Formula, Case, Theory, Remark, Quadrupole coupling C_Q of ²H [MHz], Field-gradient asymmetry η
"InGaZnO₄ (amorphous, quench rate = 3 K/ps)", "H atom (neighbours Ga at 1.71 Å (which has 4 O), Zn at 1.82 Å (4 O), Zn at 1.89 Å (4 O); nearest O at 2.52 and 2.56 Å) at an O vacancy holding one H (charge +1; as H on metal; the missing O was bonded to 1 In, 1 Ga and 2 Zn; nearest metals Zn at 1.7 Å, Zn at 1.8 Å, Ga at 2.1 Å, In at 3.0 Å and Zn at 3.2 Å)", HSE06 on r2SCAN geometries, "such values missed their lab check, which had only other elements; a learned potential made the glass; includes a lasting rearrangement of the glass", 0.058, 0.66